Computed values

With r2SCAN+rVV10, we obtain for Ba1 Sb1 Sc1 (I4/mmm, no. 139) an E_form of -1.0 eV per atom.

With r2SCAN+rVV10, we obtain for Cs1 Hg1 Sb1 Te3 (Cmc2_1, no. 36) an E_form of -0.5 eV per atom.

Calculations on Al3 Cu12 Si1 (P4/mmm, no. 123) with r²SCAN yield an E_form of -0.2 eV per atom.

With r²SCAN, we obtain for Mg8 Pd1 Si2 (C2/m, no. 12) an E_form of -0.2 eV per atom.

With r²SCAN, we obtain for Ba1 Ga1 N3 Th1 (P2_1/m, no. 11) an E_form of -1.1 eV per atom.

With r2SCAN+rVV10, we obtain for Ce2 Rb3 Se6 Tl1 (C2/m, no. 12) an E_form of -1.6 eV per atom.

With r²SCAN, we obtain for Ca1 Pt10 Y1 (Pmmm, no. 47) an E_form of -0.7 eV per atom.

With r²SCAN, we obtain for Ag2 Ba1 Ca1 Zn2 (P-3m1, no. 164) an E_form of -0.3 eV per atom.

With r²SCAN, we obtain for F1 Nb1 O3 Rb2 (I4mm, no. 107) an E_form of -2.8 eV per atom.

With r²SCAN, we obtain for Gd1 Rh5 Si3 (P6_3/m, no. 176) an E_form of -1.0 eV per atom.

With r²SCAN, we obtain for Mg4 Pd7 Si6 (Im-3m, no. 229) an E_form of -0.6 eV per atom.

With r²SCAN, we obtain for Al1 Ba2 O6 Sb1 (Fm-3m, no. 225) an E_form of -2.7 eV per atom.

Calculations on Al1 Sc6 Te2 (P-62m, no. 189) with r²SCAN yield an E_form of -0.7 eV per atom.

With r²SCAN, we obtain for K3 O6 Sb2 Tm1 (P-3m1, no. 164) an E_form of -2.2 eV per atom.

Calculations on Al1 Pd1 Zr1 (P6_3/mmc, no. 194) with r²SCAN yield an E_form of -0.7 eV per atom.

With r²SCAN, we obtain for Pd2 Rh1 S2 (Ibam, no. 72) an E_form of -0.3 eV per atom.